{"compound": "bare W(110)", "system": "reaction Hf(NMe2)4 → C8H23HfN4* + H* (by C-H scission; Hf(NMe2)4 = tetrakis(dimethylamido)hafnium) at a full inhibitor layer of ethanethiol (bound by EtSH → C2H5S* + ½ H2; 6.1 per nm²), 1.48 nm² cell", "method": "rev-vdW-DF2//r²SCAN+rVV10", "remark": "not checked against measurements; the inhibitors move aside, over an unknown barrier", "saddle-point energy relative to the isolated reactants [eV]": 2.09, "transition-state energy relative to the adsorbed state [eV]": 2.52, "ΔETS = ETS(with inhibitor) − ETS(without inhibitor), best site on each surface [eV]": 5.13}
{"compound": "amorphous SiO2 with 4.1 OH per nm²", "system": "reaction [C2H3O2]* + Ru(dmpd)2 → dmpd* + [C2H3O2]Ru(dmpd) (Ru(dmpd)2 = bis(2,4-dimethylpentadienyl)ruthenium) at a full inhibitor layer of acetic acid (bound by AcOH + OH* → C2H3O2* + H2O; 3.4 per nm²), less one molecule per cell,, 1.45 nm² cell", "method": "optB88-vdW//r²SCAN+rVV10", "remark": "not checked against measurements; a higher saddle may lie on the way; a lower path may exist; from a constrained structure, not a true saddle; one patch of a glass that a learned potential made; the slab has a lower form", "saddle-point energy relative to the isolated reactants [eV]": 2.91, "transition-state energy relative to the adsorbed state [eV]": 3.97}